DFT results

[r²SCAN+rVV10//rev-vdW-DF2] CH2NCCH(ads) → CHCNCH(ads) + H(ads) on the Ru(10-11) surface (remark: the same calculation in rev-vdW-DF2 missed its lab check): energy barrier for the surface reaction from the adsorbed initial state = 0.72 eV, energy of the activated complex relative to the reactant in the gas phase = -4.31 eV
[r²SCAN+rVV10//rev-vdW-DF2] reaction TiCp(NH)Cl2* → Ti(HCl)CpNCl* on N/Ti-terminated TiN(100) (remark: the same calculation in rev-vdW-DF2 missed its lab check; only an estimate, as no saddle converged; the top lies below the separated reactants or products): energy barrier for the surface reaction from the adsorbed initial state = 2.47 eV
[optB88-vdW//rev-vdW-DF2] dissociation of adsorbed BCl into adsorbed B and Cl on W(110) (remark: the same calculation in rev-vdW-DF2 missed its lab check): energy barrier for the surface reaction from the adsorbed initial state = 0.54 eV
[RPBE//rev-vdW-DF2] reaction CHOH* → CH* + OH* on Ru/Si-terminated CsCl-type RuSi(110): energy barrier for the surface reaction from the adsorbed initial state = 0.93 eV
[optB88-vdW//rev-vdW-DF2] Mo(CH3)Cl2(ads) → Mo(CH3)Cl(ads) + Cl(ads) on the Mo(110) surface (remark: the same calculation in rev-vdW-DF2 missed its lab check): energy barrier for the surface reaction from the adsorbed initial state = 0.09 eV
[RPBE//rev-vdW-DF2] the reaction CH3C(O)NC* → CH3CO* + CN* on Rh(111): energy barrier for the surface reaction from the adsorbed initial state = 1.33 eV
[optB88-vdW//rev-vdW-DF2] reaction Ru(acac)(CO)2* → Ru(CO)2* + acac* on Al-terminated RuAl(100), acac: acetylacetonate (remark: the same calculation in rev-vdW-DF2 missed its lab check; an earlier saddle may be higher): energy barrier for the surface reaction from the adsorbed initial state = 0.24 eV
[rev-vdW-DF2] reaction AlH3(N(CH3)3)* → AlH3* + N(CH3)3* on Al/Ni-terminated NiAl(110) precovered with 3.7 (Cp) per nm², lateral cell area: 1.64 nm² (remark: this method missed its lab check on clean surfaces' barriers; only an estimate, as no saddle converged): energy barrier for the surface reaction from the adsorbed initial state = 0.69 eV, energy of the activated complex relative to the reactant in the gas phase = -0.26 eV
[RPBE//rev-vdW-DF2] elementary step CH3CH(CH3)CH3* → CH3C(CH3)CH3* + H* on β-Mo2N(001) (Mo/N termination) (remark: the reactant is unbound in this method, so this means little): energy barrier for the surface reaction from the adsorbed initial state = 1.21 eV
[r²SCAN+rVV10//rev-vdW-DF2] reaction Ti(CH3CH(CH2)CH3)(N(CH3)2)2Cl* → Ti(CH3C(CH2)CH3)(N(CH3)2)2Cl* + H* on Al-terminated Al3Ti(110) (remark: the same calculation in rev-vdW-DF2 missed its lab check; may include the slab's own magnetism; further bonds break past the saddle): energy barrier for the surface reaction from the adsorbed initial state = 1.16 eV
[optB88-vdW//rev-vdW-DF2] the reaction BBB* → B2* + B* on Si-terminated TaSi2(10-12) (remark: the same calculation in rev-vdW-DF2 missed its lab check; the surface itself rearranges; the saddle has no imaginary mode on a rigid slab): energy barrier for the surface reaction from the adsorbed initial state = 0.32 eV
[RPBE//rev-vdW-DF2] splitting of chemisorbed CH3NH into adsorbed CH3N and a hydrogen adatom on Si-terminated MoSi2(112) with the tetragonal structure: energy barrier for the surface reaction from the adsorbed initial state = 1.88 eV
[rev-vdW-DF2] C–H bond cleavage in adsorbed 1,3-cyclohexadiene to give cyclo[CH2CHCHCHCHCH]* and H* on Ir(211), chd: 1,3-cyclohexadiene (remark: this method missed its lab check): energy barrier for the surface reaction from the adsorbed initial state = 0.52 eV, energy of the activated complex relative to the reactant in the gas phase = -2.90 eV
[rev-vdW-DF2] the reaction SiCl3F* → SiCl2F* + Cl* on Si-terminated C49-TiSi2(021) (axes a < c < b) (remark: this method missed its lab check; the saddle is mainly another motion than the bond's breaking): energy barrier for the surface reaction from the adsorbed initial state = 0.52 eV, energy of the activated complex relative to the reactant in the gas phase = 0.18 eV
[rev-vdW-DF2] surface step cyclo[CH2CH2CH2CH2CH2CH2CH2CH2]* → cyclo[CH2CH2CH2CH2CH2CH2CH2CH]* + H* on the Al-terminated θ-CuAl2(001) surface (remark: this method missed its lab check): energy barrier for the surface reaction from the adsorbed initial state = 1.42 eV, energy of the activated complex relative to the reactant in the gas phase = 0.87 eV
[optB88-vdW//rev-vdW-DF2] IrCl(CO)2(ads) → Ir(CO)2(ads) + Cl(ads) on IrAl(110) with mixed Al/Ir termination (remark: the same calculation in rev-vdW-DF2 missed its lab check): energy barrier for the surface reaction from the adsorbed initial state = 0.30 eV